Simulation summary

## PbBr<sub>2</sub>, nanosheet, double layer, interlayer rotation 180°, Br over a subsurface Br site
r2SCAN+rVV10 results
computed lowest direct bandgap: 3.171 eV

## BiSbTe<sub>3</sub>, nanosheet, bilayer, 180° twist, Te on top of Te
HSE06@PBE results
computed lowest direct bandgap: 1.151 eV